{"compound": "inward diffusion of C at the Si-terminated IrSi(011) surface", "system": "axes b < a < c, 1.3 C atoms/nm², from its most stable site on the surface to that up to 2.15 Å deep", "method": "r2SCAN+rVV10 on rescaled rev-vdW-DF2 geometries", "remark": "not checked against measurements", "overall barrier (without zero-point energy) [eV]": 1.68}
{"compound": "lanthanum ruthenium boride (LaRu3B2)", "space_group": "P6/mmm", "system": "relaxed using the r2SCAN functional", "method": "r2SCAN", "ballistic conductance per area (across the (0001) plane) [×10¹⁵ S/m²]": 0.751, "ballistic conductance per area (across the (10-10) plane) [×10¹⁵ S/m²]": 0.631, "ballistic conductance per area (across the (11-20) plane) [×10¹⁵ S/m²]": 0.629, "ballistic conductance per area (across the (10-11) plane) [×10¹⁵ S/m²]": 0.762}
{"compound": "wurtzite Al0.67Sc0.33N with Y on 2.08% of the cation sites", "system": "stress-free, one quasi-random Al31Sc16YN48 cell, single domain", "method": "r2SCAN+rVV10", "remark": "not checked against measurements", "elastic constant C11 [GPa]": 305, "elastic constant C12 [GPa]": 149, "elastic constant C13 [GPa]": 135, "elastic constant C33 [GPa]": 204, "elastic constant C44 [GPa]": 102}
{"compound": "MoO2(CH3)I(a) → MoO2I(a) + CH3(a) on the molybdenum (110) surface", "method": "harmonic transition-state theory on RPBE//rev-vdW-DF2", "remark": "a bond is so stretched that an adsorbate may be little more than its pieces; the barrier may be too low, as DFT didn't follow the whole path", "log10 of the backward rate constant in s⁻¹ (300 °C, per site at unit coverages)": 5.0}
{"compound": "bare TiSi2(001) in the C54 phase", "system": "reaction HfCp(NMe2)3 → Hf(C5H5)(NMe2)2* + NMe2* (HfCp(NMe2)3 = (cyclopentadienyl)tris(dimethylamido)hafnium), lateral cell area: 1.57 nm²", "method": "optB88-vdW//r2SCAN+rVV10", "remark": "r2SCAN+rVV10 missed its lab check on barriers; a higher saddle may lie on the way; other bonds change too; the slab has a lower form", "transition-state energy (relative to the separated reactants) [eV]": -2.19, "largest barrier from a minimum on the path itself [eV]": 0.09}
{"compound": "Mg-doped layered hexagonal ZnO (66.7% of cation sites, layers held flat)", "system": "in-plane cell vectors of the wurtzite phase's (0001) plane scaled by 0% biaxial strain, one special quasi-random Mg32Zn16O48 cell", "method": "r2SCAN+rVV10", "remark": "not checked against measurements", "lattice constant a [Å]": 3.257, "lattice constant c [Å]": 4.490}
{"compound": "O at an interstitial site in amorphous In-Ga oxide (In:Ga = 3:1 at. ratio)", "system": "where the defect of charge 0 is a peroxide species, each O coordinated to Ga and In, the first at 1.96 and 2.20 Å, the second at 1.88 and 2.56 Å, respectively", "method": "HSE06", "remark": "a learned potential made the glass; not checked against measurements, and a related check on crystals missed; a single hole may be bound too weakly; one site in one model", "effective correlation energy U [eV]": -0.79}
{"compound": "the gas-phase ion-pair formation e⁻ + TeHF → TeF⁺ + H⁻ + e⁻", "method": "ωB97M-V//ωB97X-D3(BJ)", "remark": "not checked against measurements", "thermochemical threshold energy at 0 K [eV]": 11.01}
{"compound": "benzaldehyde adsorbed on W(110), with half a layer of O in threefold hollows (2×1)", "system": "molecular adsorption, coverage 0.88 nm⁻²", "method": "vdW-DF2", "remark": "not checked against measurements", "adsorption energy (negative if bound) [eV]": -0.96}
{"compound": "molybdenum disilicide", "space_group": "I4/mmm", "system": "random substitution of silicon by boron, Si-site fraction 9%, overall site fraction 5.8/100, no phonons, direction-averaged", "method": "r2SCAN + Kubo-Greenwood on PBEsol geometries", "remark": "not checked against measurements; over 15% unsure, as the sampled cells differ; the extrapolation to zero broadening is over 20% unsure; the host has few or slow carriers, so it may be off severalfold", "residual resistivity [μΩ cm]": 45.0, "residual resistivity per defect concentration [μΩ cm per % of sites]": 7.7}
{"compound": "Al-Re compound Al6Re", "space_group": "Cmcm", "system": "randomly distributed Re vacancies, concentration 43% on the rhenium sublattice, 6.1 per 100 sites overall", "method": "PBEsol", "remark": "the perfect host distorts too", "root-mean-square displacement of the atoms from their lattice sites [Å]": 0.21, "largest principal strain against the perfect crystal at equal volume (in any cell, uncertain by up to 2 points) [%]": 2.0}
{"compound": "Sn-substituted perovskite CaTiO3 (4 Sn on Ti sites per 8 formula units)", "system": "space group P1, single quasi-random configuration, relaxed stress-free cell, referred to pseudocubic axes a ≤ b ≤ c", "method": "PBEsol on r2SCAN+rVV10 geometries", "remark": "this method missed its lab check", "optical permittivity along a": 4.99, "optical permittivity along b": 4.97, "optical permittivity along c": 4.97}
{"compound": "amorphous 1:1:4 indium-gallium-zinc oxide", "system": "Zn atom (bonded to 4 O; 3.91 Å from the defect) at interstitial H (charge +1; as a hydroxyl; nearest metals Zn at 2.5 Å, In at 2.6 Å, Ga at 2.7 Å, In at 2.8 Å and Zn at 2.9 Å)", "method": "LAK on r2SCAN geometries", "remark": "such values missed their lab check; a learned potential made the glass", "quadrupole coupling C_Q of ⁶⁷Zn [MHz]": -18.0}
{"compound": "elementary step *SiH2N(C(CH3)(NCH(CH3)2))(CH(CH3)2) → *iPr-amd + *SiH2 on CoSi(100) (Co/Si-terminated)", "system": "iPr-amd: N,N'-diisopropylacetamidinate", "method": "optB88-vdW//rev-vdW-DF2", "remark": "not checked against measurements", "reaction energy (each species adsorbed separately) [eV]": -0.14}
{"compound": "O vacancy with one H inside, in amorphous InZnO (cation ratio In:Zn = 5:1)", "method": "DD-PBE0", "remark": "a learned potential made the glass; not checked against measurements; leaves out levels buried in the valence band; some of its traps are shallow in r2SCAN, and may ionise in a larger cell", "standard deviation over sites of the filled Kohn-Sham defect level (charge -1) [eV]": 0.32}
{"compound": "pair of neutral Kr and Sr atoms in vacuum", "system": "lowest state identified, spin-unrestricted SCF", "method": "scalar-relativistic r2SCAN", "expectation value of S² (0.7 Å apart)": 0.00, "expectation value of S² (0.8 Å apart)": 0.00, "expectation value of S² (0.9 Å apart)": 0.00, "expectation value of S² (1 Å apart)": 2.00, "expectation value of S² (1.1 Å apart)": 2.00, "expectation value of S² (1.2 Å apart)": 6.00}
{"compound": "one chromium atom on an unsupported hexagonal BN monolayer with a 21.8° tilt boundary of five- and seven-membered rings, with N-N bonds", "system": "at the preferred binding site", "method": "r2SCAN+rVV10", "height above the sheet's mid-plane [Å]": -1.91, "Bader charge of Cr [e]": 1.10, "Hirshfeld moment of Cr [μB]": 3.85, "net spin moment [μB]": 4, "shortest Cr-N distance [Å]": 1.85}
{"compound": "diamond cubic silicon", "system": "defect pair of substitutional zinc and interstitial fluorine, charge 0, spin 1/2, about Cs symmetry, nucleus: Si with 4 Si at 2.35 to 2.36 Å, 5.77 Å from the atom with the most spin", "method": "HSE06", "net spin on the atom (in its Voronoi cell) [electrons]": 0.017, "net s spin on the atom (in its PAW sphere) [electrons]": 0.001, "net p spin on the atom (in its PAW sphere) [electrons]": 0.006, "net d spin on the atom (in its PAW sphere) [electrons]": 0.001}
{"compound": "gaseous Mo(EtCp)2H", "system": "name: bis(ethylcyclopentadienyl)hydridomolybdenum", "method": "ωB97M-V//ωB97X-D3(BJ)", "remark": "a ground state's spin is unsure", "change in the cation's energy on relaxing from the neutral's geometry [eV]": -0.19}
{"compound": "otherwise adsorbate-free GaAs(110) surface", "system": "reaction CH3* + H* → CH4(g) (recombinative desorption) at two bonded surface atoms (Ga-CH3 and As-H), 1.35 nm² slab cell", "method": "transition-state theory on RPBE//r2SCAN+rVV10", "remark": "r2SCAN+rVV10 missed its lab check on barriers; a higher saddle may lie on the way", "log10 of the rate constant of crossing the barrier in s⁻¹ (400 °C)": 2.4, "log10 of the rate constant of crossing the barrier in s⁻¹ (550 °C)": 4.3, "log10 of the rate constant of crossing the barrier in s⁻¹ (700 °C)": 5.7}
{"compound": "gas-phase dissociative electron attachment e⁻ + Mo(iPr)F5 → MoF5⁻ + iPr", "method": "B2GP-PLYP-D3(BJ)//ωB97X-D3(BJ)", "remark": "not checked against measurements", "thermochemical threshold energy at 0 K [eV]": -2.11}
{"compound": "parallel bilayer of MgCl2 on H-MoTe2 midway between AbA BcA and AbA CaB stacking", "system": "stacking listed bottom to top, anions in uppercase, layers strained to a common in-plane lattice constant", "method": "optB86b-vdW", "remark": "not checked against measurements", "electrostatic potential step (vacuum above minus below) [mV]": 163.3}
{"compound": "unsupported ultrathin film of rutile-phase SnO2 (P42/mnm) consisting of 6 cation planes parallel to (100)", "system": "both faces substituted, each with 2 × (NH instead of O) per 30 Å², 2×1 cell", "method": "r2SCAN+rVV10", "remark": "not checked against measurements; sensitive to the arrangement of H", "mean cation Bader charge in cation layer 1 (counted from the face with the higher vacuum level) [e]": 2.33, "mean cation Bader charge in cation layer 2 (counted from the face with the higher vacuum level) [e]": 2.56, "mean cation Bader charge in cation layer 3 (counted from the face with the higher vacuum level) [e]": 2.60, "mean cation Bader charge in cation layer 4 (counted from the face with the higher vacuum level) [e]": 2.60, "mean cation Bader charge in cation layer 5 (counted from the face with the higher vacuum level) [e]": 2.56, "mean cation Bader charge in cation layer 6 (counted from the face with the higher vacuum level) [e]": 2.32}
{"compound": "acac adsorbed on Ir(111)", "system": "acac: acetylacetonate", "method": "optB88-vdW//rev-vdW-DF2", "remark": "the same calculation in rev-vdW-DF2 missed its lab check", "formation energy (against CH4(g), H2O(g) and H2(g)) [eV]": 4.10}